* L12 Ni3Ga: LDA density of states within about 0.2 eV of the Fermi level 0.983 states/eV per atom, mean Fermi velocity 2.279 10⁵ m/s, spin polarisation near the Fermi level -39.85 %, largest spin moment on one atom 0.240 μB